formula & system & functional & remark & result \\
\hline
gaseous SbH3 & name: antimony trihydride & PBE0-D3(BJ)//ωB97X-D3(BJ) & not checked against measurements & VIE 9.82 eV; adiabatic ionisation energy 9.27 eV \\
gaseous ZrO(OH) & name: hydroxooxozirconium & B2GP-PLYP-D3(BJ)//ωB97X-D3(BJ) & not checked against measurements & VIE 6.69 eV; adiabatic ionisation energy 6.67 eV; vertical electron affinity 1.11 eV; adiabatic electron affinity (AEA) 1.19 eV; anion VDE 1.20 eV \\
gaseous CrS2 & name: chromium disulfide & r²SCAN-D4//ωB97X-D3(BJ) & not checked against measurements & VIE 8.81 eV; adiabatic ionisation potential (AIP) for forming the rearranged cation 7.19 eV; anion VDE 3.68 eV \\
gaseous WF5(SH) & name: pentafluoro(sulfanyl)tungsten & B2GP-PLYP-D3(BJ)//ωB97X-D3(BJ) & not checked against measurements & VIE 10.97 eV; adiabatic ionisation energy 9.98 eV; vertical electron affinity 2.71 eV; adiabatic electron affinity (AEA) 3.18 eV; anion VDE 3.59 eV \\